Computed values

MnCr$_{2}$F$_{8}$ (space group I$\bar{4}$2m, no. 121) was studied in r2SCAN+U, where its compression modulus equals 113 GPa.
Within r²SCAN, TiCo3Ga2 (space group P-3m1) is found to have a compression modulus of 176 GPa.
Ca$_{4}$LaIn$_{5}$ (space group P4/mmm, no. 123) was studied in r²SCAN, where its compression modulus equals 40 GPa.
Within r²SCAN, Y$_{2}$CuGe$_{4}$O$_{12}$ (space group P$\bar{1}$, no. 2) is found to have a compression modulus of 102 GPa.
Within r2SCAN+U, MnSc2VO6 (space group P1) is found to have a compression modulus of 172 GPa.
Within r²SCAN, Na3BO3 (space group P21/c) is found to have a compression modulus of 57 GPa.
LaCu$_{4}$Au (space group F$\bar{4}$3m, no. 216) was studied in r²SCAN, where its compression modulus equals 114 GPa.
C$_{12}$H$_{4}$B$_{2}$Br$_{2}$Cl$_{4}$ (space group C2/c, no. 15) was studied in r2SCAN+rVV10, where its compression modulus equals 12 GPa.
MnNiZn6 (space group P4/mmm) was studied in r²SCAN, where its compression modulus equals 113 GPa.
Zr$_{3}$Ni$_{4}$Bi$_{2}$Sb$_{2}$ (space group I$\bar{4}$2m, no. 121) was studied in r²SCAN, where its compression modulus equals 111 GPa.
Within r²SCAN, ZrRuAl (space group Cmcm, no. 63) is found to have a compression modulus of 163 GPa.
Ba$_{4}$LaO$_{5}$ (space group I4, no. 79) was studied in r²SCAN, where its compression modulus equals 75 GPa.
CsAs$_{3}$O$_{8}$ (space group C2/c, no. 15) was studied in r²SCAN, where its compression modulus equals 67 GPa.
Cs$_{3}$HS$_{2}$O$_{8}$ (space group C2/m, no. 12) was studied in r²SCAN, where its compression modulus equals 23 GPa.
Within r²SCAN, Na$_{2}$C$_{3}$O$_{2}$ (space group C2/c, no. 15) is found to have a compression modulus of 38 GPa.
Within r²SCAN, AgAuCd$_{2}$ (space group Fm$\bar{3}$m, no. 225) is found to have a compression modulus of 99 GPa.